With r²SCAN, we obtain for the (112) surface plane of CoNi2Ga7 [I4/mmm, tetragonal] (ISPIN = 1) a surface energy per unit area of 1.28 J/m2. With r²SCAN, we obtain for the (11-20) surface plane of wurtzite gallium mononitride [P6_3mc, hexagonal] a surface energy per unit area of 1.96 J/m2. With r²SCAN, we obtain for the (110) surface of KCaCdAlS4 [Pc] a surface energy per unit area of 0.40 J/m2. With r²SCAN, we obtain for the (110) surface plane of Cu2InBSe4 [I-4, tetragonal] a surface energy per unit area of 0.35 J/m2. Calculations on the (001) surface plane of CsGaSb4 [Pnma, orthorhombic] with r2SCAN+rVV10 yield a surface energy per unit area of 0.53 J/m2. Calculations on the (001) surface plane of ThZr5Ge2O16 [P-42m, tetragonal] with r²SCAN yield a surface energy per unit area of 1.09 J/m2. Calculations on the (110) surface plane of BeB2CN4 [I-4, tetragonal] with r²SCAN (remark: may be polar) yield a surface energy per unit area of 2.78 J/m2. With r²SCAN, we obtain for the (10-10) surface plane of hexagonal C40 titanium disilicide a surface energy per unit area of 1.92 J/m2.